Computed values

r²SCAN predicts that the perfect dislocation of 60° character in SiC (#216) (Burgers vector 1/2⟨110⟩, line along ⟨110⟩, glide plane (111), core structure: Si core: glide set, with a 5/7 ring and its core atoms paired along the line; C core: glide set, with a 5/7 ring and a single period, dipole array with cores 15 Å apart) (remark: not checked against measurements) has a shortest Si–C bond at the C dislocation core of 1.81 Å, a longest Si–C bond length in the C dislocation core of 2.04 Å and a d_C-C (C core) of 1.48 Å.